Computed values

With HSE06 hybrid DFT, we obtain for YScIn2N4 (I-4m2) (+1.5% biaxial strain in the (001) plane) a calculated band-gap energy of 2.17 eV.

With r2SCAN0, we obtain for NNbO2Sr (I4cm) an average volume per atom of 13.2 A^3/atom.